DFT results

V4Li2Na2Se5S3 (space group Cm) was studied in HSE12 (remark: doubtful: it includes the strain energy of another functional's geometry), where its alloy formation enthalpy from the P-3m1 parent compounds NaLiV2S4 and NaLiV2Se4 equals 13.59 meV per atom.